First-principles data

* TaFeNi2 in I4/mmm: EAM (force field) θD from the mean sound velocity 359.9 K
* Y2GaAl4Si in Amm2, -0.75% equibiaxial strain in (001): r²SCAN distance from Al to its farthest first-shell neighbor 3.338 Å, (001) out-of-plane strain 0.989 %
* Zr5Cu3 in P4/mmm, +1% equibiaxial strain in (001): GGA-PBEsol reflectivity R(λ = 589 nm) 57.77 %, 589 nm refractive index 3.083, extinction coefficient at 589 nm 3.539, 193 nm refractive index 1.248, extinction coefficient at 193 nm 2.042
* Ni3CuAl6 in P3m1: LDA (remark: doubtful: it includes the strain energy of another functional's geometry) enthalpy of formation -0.57 eV per atom